Calculated properties

Calculations on Ti on Hf's site next to Y on Hf's site in monoclinic HfO2 (space group P21/c) (charge 0, spin 1/2, about C1 symmetry, nucleus: Hf with 7 O at 2.00 to 2.30 Å, 2.17 Å from the atom with the most spin) with PBEsol on HSE06 geometries (remark: a lower, rearranged state exists) yield an integrated spin magnetization in the atom's Voronoi volume of -0.009 electrons.